Computed values

Si, Cu_i–C_Si pair, μ_tot(q = +1) = 0 μB, μ_tot(q = 0) = 1 μB / r²SCAN (remark: one charge is never the lowest (negative U); the pair isn't bound at some charges; such barriers missed their lab check, and real ones can be far lower) / non-radiative electron-capture barrier by Marcus theory, starting from charge state +1: 0.15 eV
monoclinic HfO2 (P21/c), Ru on Hf's site, net spin 0 μB at charge -2 and 1 μB at charge -3 / HISS (remark: a lower electronic state was found; one charge is never the lowest (negative U); the carrier changes its orbital on the way; one vibration describes it poorly; from an extrapolated curve; such barriers missed their lab check, and real ones can be far lower) / non-radiative electron-capture barrier by Marcus theory, starting from charge state -2: 0.42 eV
β-Si3N4 (P63/m), P on Si's site, net spin 0 μB at charge -1 and 1 μB at charge -2 / HSE06 (remark: it has rearranged away from the named sites; one charge is never the lowest (negative U); from an extrapolated curve; such barriers missed their lab check, and real ones can be far lower) / non-radiative electron-capture barrier by Marcus theory, starting from charge state -1: 0.24 eV / E_b (Marcus), hole capture, q = -2: 1.63 eV
4H-SiC (P63mc), Rh on Si's site, on the hexagonal site of Si, net spin 1 μB at charge 0 and 2 μB at charge -1 / HSE06 (remark: such barriers missed their lab check, and real ones can be far lower) / non-radiative electron-capture barrier by Marcus theory, starting from charge state 0: 0.37 eV
InGaZnO4 (P2/m), Zn on In's site, with its cations ordered, on the In site with 6 O neighbours at a mean 2.19 Å, net spin 2 μB at charge +1 and 1 μB at charge 0 / HISS (remark: one vibration describes it poorly; from an extrapolated curve; such barriers missed their lab check, and real ones can be far lower) / non-radiative electron-capture barrier by Marcus theory, starting from charge state +1: 0.68 eV / classical h⁺ capture barrier (CCD curve crossing, q_initial = 0): 0.14 eV / E_b (Marcus), hole capture, q = 0: 0.09 eV
alpha-quartz SiO2 (No. 154), point defect Au_i, μ_tot(q = +1) = 0 μB, μ_tot(q = 0) = 1 μB / r²SCAN (remark: one charge is never the lowest (negative U); the carrier changes its orbital on the way; such barriers missed their lab check, and real ones can be far lower) / non-radiative electron-capture barrier by Marcus theory, starting from charge state +1: 0.06 eV / classical h⁺ capture barrier (CCD curve crossing, q_initial = 0): 1.69 eV / E_b (Marcus), hole capture, q = 0: 0.79 eV
GaN, point defect Be_Ga, μ_tot(q = 0) = 1 μB, μ_tot(q = -1) = 0 μB / HSE06 (remark: this level is far from its measurements; from an extrapolated curve; such barriers missed their lab check, and real ones can be far lower) / non-radiative electron-capture barrier by Marcus theory, starting from charge state 0: 0.74 eV / classical h⁺ capture barrier (CCD curve crossing, q_initial = -1): 0.09 eV / E_b (Marcus), hole capture, q = -1: 0.09 eV
α-Al2O3, point defect Au_i, μ_tot(q = +2) = 1 μB, μ_tot(q = +1) = 0 μB / HISS (remark: the same atoms are lower as another defect; it has rearranged away from the named sites; such barriers missed their lab check, and real ones can be far lower) / E_b (Marcus), hole capture, q = +1: 0.57 eV
beta-Ga2O3 (C2/m), vacancy of Ga, on the Ga site with 4 O neighbours at a mean 1.84 Å, net spin 2 μB at charge -1 and 1 μB at charge -2, in a metastable form at charge -2 / HISS (remark: one charge is never the lowest (negative U); such barriers missed their lab check, and real ones can be far lower) / non-radiative electron-capture barrier by Marcus theory, starting from charge state -1: 0.20 eV